AsCu3Se2Te2 [C2], +3% uniaxial deformation along [001]; HSEsol+SOC; volume: 23 Å³/atom
Ga3Al2Bi3Sb2 [C2]; PET-OMat-S (machine-learned potential); volume: 32 Å³/atom
Bi2CaIn [C2/m]; GGA-PBEsol; density of states within about 0.4 eV of the Fermi level: 0.447 states/eV per atom; highest zone-centre vibration of the computed cell: 158.7 cm⁻¹
AsBr3Cl3MgRb [P1]; r²SCAN; highest zone-centre vibration of the computed cell: 304.8 cm⁻¹; energy of mixing from RbMgAsCl6 and RbMgAsBr6 in the P312 structure: -1.192 meV/atom
Cl6Ge2Pb [C2/m]; DD-r2SCANH; theoretical smallest direct gap: 5.245 eV
B6Hf2Zr [P6/mmm]; GGA-PBEsol; bulk modulus: 258 GPa
AgI6InNaY [R3]; v2-sregTM; theoretical smallest direct gap: 2.609 eV
La2MgO6Si [R-3]; GGA-PBEsol; volume: 11 Å³/atom
BaSrSb2O4Cl2 [Amm2]; HSE06 (remark: doubtful: it includes the strain energy of another functional's geometry); energy of mixing from SrSbO2Cl and BaSbO2Cl in the Cmcm structure: 4.033 meV/atom
Ti2TaAu [Ama2]; BEEF-vdW (remark: doubtful: the average over energy may be far from the value at the Fermi level itself, and can even change the other way); density of states within about 0.2 eV of the Fermi level: 0.756 states/eV per atom
HfZn2Zr [P4mm]; LAK; volume: 19 Å³/atom
Sr2RuGa [R3m]; PET-OMAD-S (machine-learned potential); lowest optical phonon at the zone centre (negative if imaginary): 75.05 cm⁻¹
B2FeV [Amm2], at 10 GPa; r2SCAN+rVV10; density of states within about 0.2 eV of the Fermi level: 0.425 states/eV per atom; mean Fermi velocity: 3.426 10⁵ m/s; spin polarisation near the Fermi level: -4.27 %; largest spin moment on one atom: 1.952 μB
vacancy-ordered double perovskite rubidium hexachloroplatinate(IV) [Fm-3m]; DD-r2SCANH; theoretical smallest direct gap: 4.926 eV
K2NaGaI4 [P2/m]; r²SCAN; lattice constant a: 8.356 Å; lattice constant b: 4.809 Å; lattice constant c: 8.382 Å; density: 3.544 g/cm³; mean distance to the nearest neighbour: 3.357 Å; β of the conventional cell: 109.3 °
RbTe [Pbam]; PET-OMAD-S (machine-learned potential) (remark: without LO-TO splitting); top optical phonon: 156 cm-1
Br6GaIn2Na [R-3]; GGA-PBEsol; energy of formation: -1.0 eV/atom
AgBaScSeTe2 [Cmcm]; vdW-DF-cx (remark: doubtful: it includes the strain energy of another functional's geometry); energy of mixing from BaScAgSe3 and BaScAgTe3 in the Cmcm structure: 0.360 meV/atom
TiAu4 [I4/m]; r²SCAN (remark: without LO-TO splitting); top optical phonon: 202 cm-1
BaFeO6Te [P312]; SevenNet-l3i5 (machine-learned potential) (remark: without LO-TO splitting); top optical phonon: 624 cm-1
CHf4N3 [Pm-3m]; LDA; volume: 11 Å³/atom
Ca2NiP [Amm2]; GGA-PBEsol; theoretical band gap: 0.0 eV
gallium orthoniobate [F-43m]; SevenNet-0 (machine-learned potential); bulk modulus: 81 GPa
PbZn3TeSeS2 [Pm]; MACE-MPA-0 (machine-learned potential); shear modulus (Hill average): 12.24 GPa; Young's modulus (Hill average): 33.20 GPa; highest zone-centre vibration of the computed cell: 269.1 cm⁻¹; energy of mixing from PbZn3TeSe3 and PbZn3TeS3 in the Pm structure: 12.89 meV/atom; Poisson's ratio (Hill average): 0.356; longitudinal speed of sound in a polycrystal: 3.207 km/s
AlCu6Rh [P4/mmm]; GGA-PBEsol; energy of formation: -0.1 eV/atom
Ge2LuO7Sc [C2]; r²SCAN (remark: doubtful); hole mass (harmonic mean over directions): 2.419 m_e
ε-indium(II) selenide, +0.5% uniaxial deformation along [11-20]; r2SCAN+D3(BJ); lowest optical phonon at the zone centre (negative if imaginary): 17.42 cm⁻¹
Ga4InN5 [R3m]; r²SCAN; energy of formation: -0.5 eV/atom
LiBaN [P42/mmc]; PET-MAD-S 1.6 (machine-learned potential); shear modulus (Hill average): 17.69 GPa; Young's modulus (Hill average): 47.42 GPa; elastic constant C11: 84.98 GPa; elastic constant C12: 19.41 GPa; elastic constant C13: 36.09 GPa; elastic constant C33: 98.81 GPa
AgInMn2Te4 [I-42m]; DD-RSH-CAM; theoretical smallest direct gap: 2.143 eV; largest spin moment on one atom: 4.724 μB
Sc2Te [P6_3mc]; HSE06; theoretical band gap: 0.0 eV
MnNi7 [Fm-3m], under biaxial strain of -2.25% in the (001) plane; HSE06 (remark: doubtful: the cells may be in different spin or electronic states, so their differences needn't come from the stated change); net moment: 1.1 μB/atom